First-principles data

PBEsol on rescaled r2SCAN geometries run on ruthenium [#194], pair of substitutional tantalum (replacing ruthenium) and interstitial carbon atoms, 96-site supercell, pair separation 3.60 Å, 2 common host neighbors, C coordinated by 6 Ru (remark: not checked against measurements) finished: E_bind (> 0 attractive, < 0 repulsive) = 0.092 eV
RPBE on rescaled r2SCAN geometries run on Cu [Fm-3m], Co-O pair (Co on Cu's site and interstitial O), 108-site supercell, 4.04 Å apart, sharing 1 host neighbour, O beside 6 Cu (remark: not checked against measurements) finished: E_bind (> 0 attractive, < 0 repulsive) = 0.019 eV